Calculated properties

When a Br atom (bonded to 3 Ir of the surface; one of 2 alike) of reacted Br2 (split into 2 × Br (on Ir)) on bare (111)-oriented iridium surface (areal coverage of 0.98 per square nanometer) is calculated with r2SCAN on r2SCAN+rVV10 geometries (remark: other products may be lower), the atoms-in-molecules (AIM) charge on Br in the ground state is -0.21 e, the Br Bader charge (core-hole state, incl. hole charge) is 0.10 e and the gain in QTAIM electron population of the adsorbate due to the core hole (exaggerates the charge transfer) is 0.71.
We ran r2SCAN on r2SCAN+rVV10 geometries on a Br atom (in Br2Si; bonded to Si) of reacted SiBr4 (split into Br2Si (on O and Ru) and 2 × Br (on Ru)) on (2×2)-O/Ru(0001) (0.25 ML, hcp hollow) (areal coverage of 0.99 per square nanometer) (remark: other products may be lower) and found that its atoms-in-molecules (AIM) charge on Br in the ground state is -0.65 e, its Br Bader charge (core-hole state, incl. hole charge) is -0.01 e and its gain in QTAIM electron population of the adsorbate due to the core hole (exaggerates the charge transfer) is 0.79.
When a Br atom (bonded to Ti of the surface) of reacted HBr (split into Br (on Ti) and H (on Ti)) on clean TiN(100) (areal coverage of 0.86 per square nanometer) is calculated with r2SCAN on r2SCAN+rVV10 geometries (remark: other products may be lower), the atoms-in-molecules (AIM) charge on Br in the ground state is -0.68 e, the Br Bader charge (core-hole state, incl. hole charge) is 0.00 e and the gain in QTAIM electron population of the adsorbate due to the core hole (exaggerates the charge transfer) is 0.33.
When a Br atom (bonded to Al of the surface) of reacted SiBr4 (split into Br3Si (on Al and O) and Br (on Al)) on bare alpha-Al₂O₃ (0001) (areal coverage of 0.73 per square nanometer) is calculated with r2SCAN on r2SCAN+rVV10 geometries (remark: other products may be lower), the atoms-in-molecules (AIM) charge on Br in the ground state is -0.83 e, the Br Bader charge (core-hole state, incl. hole charge) is 0.04 e and the gain in QTAIM electron population of the adsorbate due to the core hole (exaggerates the charge transfer) is 0.14.
When a Br atom (bonded to Ti; accepting 2 H bonds from N; one of 4 alike) of intact adsorbed TiBr4 on β-Si3N4(0001) with 6.0 NH2 and 6.0 NH per nm² (coverage 0.67 per nm²) is calculated with r2SCAN on r2SCAN+rVV10 geometries (remark: less sure, as electrons probably drifted into a level that the hole pulls down), the Br Bader charge (core-hole state, incl. hole charge) is 0.08 e and the gain in QTAIM electron population of the adsorbate due to the core hole (exaggerates the charge transfer) is 0.20.
When a Br atom (in HBr; bonded to H; accepting an H bond from O) of reacted HBr (split into Br (with no bond to the surface) and H (on O)) on OH/H-terminated Si(100)-(2×1) (one of each per dimer, all OH on the same side of the dimer row) (areal coverage of 0.85 per square nanometer) is calculated with r2SCAN on r2SCAN+rVV10 geometries (remark: other products may be lower), the atoms-in-molecules (AIM) charge on Br in the ground state is -0.63 e, the Br Bader charge (core-hole state, incl. hole charge) is 0.10 e and the gain in QTAIM electron population of the adsorbate due to the core hole (exaggerates the charge transfer) is 0.23.
We ran r2SCAN on r2SCAN+rVV10 geometries on a Br atom (bonded to 3 Cu of the surface) of reacted BrF3 (split into Br (on Cu) and 3 × F (on Cu)) on bare (111)-oriented copper surface (areal coverage of 1.14 per square nanometer) (remark: other products may be lower) and found that its atoms-in-molecules (AIM) charge on Br in the ground state is -0.40 e, its Br Bader charge (core-hole state, incl. hole charge) is 0.05 e and its gain in QTAIM electron population of the adsorbate due to the core hole (exaggerates the charge transfer) is 0.58.